Computed values

Within r2SCAN, Ce at the La position (Ce_La) in LaIrH6 (R-3m, #166) (on 1 of 4 sublattice sites) (remark: doubtful) is found to have a total spin magnetic moment of the cell of 1 Bohr magnetons and a largest on-site spin moment of 0.983 Bohr magnetons.